## Ni₁₂AlP₃ [P4/mmm], biaxially strained by -1.6% in the (100) plane
HISS results
density of states within about 0.4 eV of the Fermi level: 0.344 states/eV per atom
energy relative to the unstrained cell: 5.856 meV/atom
mean in-plane stress, positive in tension: -5.889 GPa

## Ti2TaNbCo4Al4 [Cm], +3% biaxial strain in the (001) plane
r2SCAN results
density of states within about 0.4 eV of the Fermi level: 0.764 states/eV per atom
energy relative to the unstrained cell: 20.58 meV/atom
mean in-plane stress, positive in tension: 7.566 GPa

## ZrTiTa2V4Ge4 [Pmm2]
vdW-DF results
density of states within about 0.4 eV of the Fermi level: 0.519 states/eV per atom

## CoPd₄In₃ [P2/m], biaxially strained by +1.6% in the (001) plane
PBEsol results
density of states within about 0.4 eV of the Fermi level: 0.627 states/eV per atom
largest spin moment on one atom: 1.201 μB
energy relative to the unstrained cell: 3.097 meV/atom
mean in-plane stress, positive in tension: 1.964 GPa

## Zr3Ti2Si3 [Cmcm], -0.5% biaxial strain in the (100) plane
PBEsol results
density of states within about 0.4 eV of the Fermi level: 0.841 states/eV per atom
energy relative to the unstrained cell: 0.393 meV/atom
mean in-plane stress, positive in tension: -0.786 GPa

## W₅Ge₃ [I4/mcm], biaxially strained by -3% in the (001) plane
PBEsol results
density of states within about 0.4 eV of the Fermi level: 0.641 states/eV per atom
energy relative to the unstrained cell: 40.64 meV/atom
mean in-plane stress, positive in tension: -14.70 GPa

## Co₉AgCu₂ [P1̄], biaxially strained by -1% in the (001) plane
HSE06 results
density of states within about 0.4 eV of the Fermi level: 0.297 states/eV per atom
spin polarisation near the Fermi level: -28.72 %
largest spin moment on one atom: 2.212 μB
energy relative to the unstrained cell: 1.513 meV/atom
mean in-plane stress, positive in tension: -1.826 GPa

## Ru₃Pd₃Al₅Sn [Cmm2], (001)-plane biaxial strain: +1%, cell clamped out of plane
PBEsol results
density of states within about 0.4 eV of the Fermi level: 0.257 states/eV per atom
energy relative to the unstrained cell: 3.700 meV/atom
mean in-plane stress, positive in tension: 4.218 GPa

## Pb2S3 [P21/c], at 1 GPa
PBEsol results
density of states within about 0.4 eV of the Fermi level: 0.296 states/eV per atom

## TaW₃Se₈ [P6̄m2]
HSEsol results
density of states within about 0.4 eV of the Fermi level: 0.152 states/eV per atom

## Ti₄CoCu₈Al₃ [P4/mmm], (001)-plane biaxial strain: +1.6%, cell clamped out of plane
PBEsol results
density of states within about 0.4 eV of the Fermi level: 0.766 states/eV per atom
spin polarisation near the Fermi level: -8.23 %
largest spin moment on one atom: 1.321 μB
energy relative to the unstrained cell: 5.801 meV/atom
mean in-plane stress, positive in tension: 4.319 GPa

## LaMnRuP₂ [C2]
PBEsol results
density of states within about 0.4 eV of the Fermi level: 0.625 states/eV per atom
energy relative to the I-4m2 order: -19.65 meV/atom

## Cr₃GaC₂ [P6₃/mmc]
HISS results
density of states within about 0.4 eV of the Fermi level: 0.174 states/eV per atom
spin polarisation near the Fermi level: 57.07 %
largest spin moment on one atom: 2.845 μB

## CoAu₃In₃Sn [Pmm2], AFM stacking of FM (001) layers
PBEsol results
density of states within about 0.4 eV of the Fermi level: 0.557 states/eV per atom
largest spin moment on one atom: 0.782 μB
energy relative to the ferromagnetic start: 8.12 meV per Co atom

## Zr₄In₂AlGa [Cmmm], biaxially strained by +1% in the (001) plane
r2SCAN results
density of states within about 0.4 eV of the Fermi level: 0.611 states/eV per atom
energy relative to the unstrained cell: 2.733 meV/atom
mean in-plane stress, positive in tension: 2.110 GPa

## HgSn₂Zn₃O₆ [P4mm]
rev-vdW-DF2 results
density of states within about 0.4 eV of the Fermi level: 0.207 states/eV per atom